Q: What does HSE06 give for a (1 0 1)-oriented surface of intermetallic Ti4TaRu5 in P4/mmm, No. 123 (12.0 Å thin film)?
A: The calculated electronic band gap is 0.00 eV.

Task: estimate the PBEsol result for a (11-20)-oriented surface of intermetallic NbAu2 in P6/mmm, No. 191 (9.2 Å thin film).
Answer: calculated electronic band gap 0.00 eV

Q: What does HISS give for a (1 0 0)-oriented surface of Ac1 H1 O2 in P21, No. 4 (12.7 Å thin film)?
A: The calculated electronic band gap is 4.90 eV.

Q: What does r2SCAN give for a film with its surfaces parallel to the (110) planes of intermetallic TaNiGa (thickness ≈ 12 Å)?
A: The calculated electronic band gap is 0.00 eV.

Q: What does TM give for a (0 0 1)-oriented surface of B1 uranium antimonide (12.2 Å thin film)?
A: The calculated electronic band gap is 0.00 eV.
In experiments on bulk USb (NaCl type, Fm-3m), the band gap is 0 eV (metallic, no gap).

Task: estimate the HSE06+D3 result for S2 Sb1 in C2/m, No. 12.
Answer: calculated electronic band gap 1.48 eV

Task: estimate the HSE12 result for a film with its surfaces parallel to the (001) planes of zinc tungstate (approximately 8 Å in thickness, {101}-oriented in the parent tetragonal frame, selenium in place of the outermost oxygen).
Answer: calculated electronic band gap 0.93 eV

Q: What does r2SCAN give for the sodium silver gallium telluride NaAgGa2Te4 in I-4, No. 82?
A: The calculated electronic band gap is 1.20 eV.

Q: What does HSE06 give for YLuO3 in Pnma?
A: The calculated electronic band gap is 6.20 eV.

Q: What does HSE06 give for a (1 0 0)-oriented surface of ordered Mg0.5Hg0.5Te in Pmn21, No. 31 (9.2 Å thin film)?
A: The calculated electronic band gap is 2.15 eV.

Task: estimate the r2SCAN+D3(BJ) result for a nanosheet of ordered ReS0.5SeTe0.5 in P-1, No. 2 (N = 2 layers).
Answer: calculated electronic band gap 1.16 eV

Q: What does r2SCAN give for a (1 0 0)-oriented surface of strontium palladium zinc germanide SrPdZnGe2 in I-4m2, No. 119 (4.3 Å thin film)?
A: The calculated electronic band gap is 0.00 eV.